Compound	Symmetry	Method	Remark	Result
Ti2V2Si2C	Cm, monoclinic	MACE-MPA-0 (machine-learned potential)	-	polycrystalline shear modulus in the Voigt-Reuss-Hill approximation 64.05 GPa; Hill-averaged Young's modulus 168.5 GPa; highest phonon frequency at q = 0 for the cell used in the calculation 528.3 cm-1; polycrystalline Poisson's ratio ν (Hill average) 0.316; isotropic aggregate V_P 7.021 km/s; speed of sound (shear waves, polycrystal) 3.645 km/s
Mn3Co5Ni2	P4mm, tetragonal	MEAM (force field)	not the ground state	polycrystalline shear modulus in the Voigt-Reuss-Hill approximation 69.40 GPa; Hill-averaged Young's modulus 184.4 GPa; elastic modulus C11 293.0 GPa; elastic modulus C12 102.0 GPa; elastic modulus C13 146.0 GPa; elastic modulus C33 240.7 GPa
ZnCd4S2Te3	Cm, monoclinic	PET-OMat-S (machine-learned potential)	-	polycrystalline shear modulus in the Voigt-Reuss-Hill approximation 16.44 GPa; Hill-averaged Young's modulus 43.44 GPa; highest phonon frequency at q = 0 for the cell used in the calculation 266.1 cm-1; polycrystalline Poisson's ratio ν (Hill average) 0.321; isotropic aggregate V_P 3.449 km/s; speed of sound (shear waves, polycrystal) 1.769 km/s
Co5Pd	P-3m1, trigonal	SevenNet-0 (machine-learned potential)	-	polycrystalline shear modulus in the Voigt-Reuss-Hill approximation 52.86 GPa; Hill-averaged Young's modulus 144.0 GPa; elastic modulus C11 269.9 GPa; elastic modulus C12 177.9 GPa; elastic modulus C13 103.4 GPa; elastic modulus C33 267.0 GPa
Y6PdCu5	Cmmm, orthorhombic	PET-OMAD-S (machine-learned potential)	-	polycrystalline shear modulus in the Voigt-Reuss-Hill approximation 33.71 GPa; Hill-averaged Young's modulus 88.06 GPa; polycrystalline Poisson's ratio ν (Hill average) 0.306; isotropic aggregate V_P 4.287 km/s; speed of sound (shear waves, polycrystal) 2.266 km/s; Debye temperature derived from elastic moduli 277.0 K
Li2BaAsP	Fmm2, orthorhombic	vdW-DF-cx	-	polycrystalline shear modulus in the Voigt-Reuss-Hill approximation 38.98 GPa; Hill-averaged Young's modulus 89.32 GPa; polycrystalline Poisson's ratio ν (Hill average) 0.146; isotropic aggregate V_P 4.811 km/s; speed of sound (shear waves, polycrystal) 3.098 km/s; Debye temperature derived from elastic moduli 366.9 K
Zn2SnGeAs4	I-4	SevenNet-0 (machine-learned potential)	-	polycrystalline shear modulus in the Voigt-Reuss-Hill approximation 14.95 GPa; Hill-averaged Young's modulus 40.92 GPa; elastic modulus C11 65.90 GPa; elastic modulus C12 44.96 GPa; elastic modulus C13 44.92 GPa; elastic modulus C33 66.70 GPa
LuScMn2Ru2Si4	C222, orthorhombic	PET-OMat-S (machine-learned potential)	-	polycrystalline shear modulus in the Voigt-Reuss-Hill approximation 68.28 GPa; Hill-averaged Young's modulus 177.4 GPa; highest phonon frequency at q = 0 for the cell used in the calculation 457.6 cm-1; mixing energy relative to ScMnRuSi2 and LuMnRuSi2 in the I-4m2 structure 0.924 meV per atom; polycrystalline Poisson's ratio ν (Hill average) 0.299; isotropic aggregate V_P 5.902 km/s
Cd2MgZn3S6	Pm	PET-OMAD-S (machine-learned potential)	-	polycrystalline shear modulus in the Voigt-Reuss-Hill approximation 22.32 GPa; Hill-averaged Young's modulus 60.13 GPa; highest phonon frequency at q = 0 for the cell used in the calculation 360.7 cm-1; mixing energy relative to CdZn2S3 and CdMg2S3 in the R3m structure 4.361 meV per atom; polycrystalline Poisson's ratio ν (Hill average) 0.347; isotropic aggregate V_P 4.826 km/s
CaAuBi2	P4/nmm, tetragonal	PET-MAD-S 1.6 (machine-learned potential)	-	polycrystalline shear modulus in the Voigt-Reuss-Hill approximation 16.10 GPa; Hill-averaged Young's modulus 43.51 GPa; elastic modulus C11 75.60 GPa; elastic modulus C12 38.95 GPa; elastic modulus C13 36.75 GPa; elastic modulus C33 63.93 GPa
MnAg4Pt4	Cm, monoclinic	PET-OMat-S (machine-learned potential)	-	polycrystalline shear modulus in the Voigt-Reuss-Hill approximation 45.18 GPa; Hill-averaged Young's modulus 122.4 GPa; highest phonon frequency at q = 0 for the cell used in the calculation 182.9 cm-1; mixing energy relative to MnPt8 and MnAg8 in the I4/mmm structure -3.909 meV per atom; polycrystalline Poisson's ratio ν (Hill average) 0.355; isotropic aggregate V_P 3.739 km/s
Ir5CoAl4	P4/mmm, tetragonal	PET-OMat-S (machine-learned potential)	-	polycrystalline shear modulus in the Voigt-Reuss-Hill approximation 110.6 GPa; Hill-averaged Young's modulus 285.9 GPa; elastic modulus C11 357.4 GPa; elastic modulus C12 155.3 GPa; elastic modulus C13 182.5 GPa; elastic modulus C33 311.3 GPa